DFT results

1. D022 HfGa3 [I4/mmm]: PBEsol+SOC electrical resistivity at 300 K 12.0 uOhm cm
2. Ta4GaC3 [P6_3/mmc]: r2SCAN meta-GGA electrical resistivity at 300 K 33.0 uOhm cm
3. LaRuSi2 [P2_1/m]: r2SCAN meta-GGA electrical resistivity at 300 K 43.0 uOhm cm
4. Pr3TiSb5 [P6_3/mcm]: r2SCAN meta-GGA electrical resistivity at 300 K 54.0 uOhm cm
5. Rh6SnSb [Fm-3m]: r2SCAN meta-GGA electrical resistivity at 300 K 31.0 uOhm cm
6. La2YO3 [P-3m1]: r2SCAN meta-GGA electrical resistivity at 300 K 50.0 uOhm cm
7. In3Se2 [R-3m]: r2SCAN meta-GGA electrical resistivity at 300 K 43.0 uOhm cm
8. NdCuSb2 [P4/nmm]: r2SCAN meta-GGA electrical resistivity at 300 K 23.0 uOhm cm
9. Nb3Se4 [P63/m]: r2SCAN meta-GGA electrical resistivity at 300 K 380.0 uOhm cm
10. HoAu3Al7 [R-3c]: r2SCAN meta-GGA electrical resistivity at 300 K 18.0 uOhm cm
11. CoPd7 [Fm-3m]: DFT (PBEsol) electrical resistivity at 300 K 5.6 uOhm cm
12. SmRhZn [Pnma]: r2SCAN meta-GGA electrical resistivity at 300 K 31.0 uOhm cm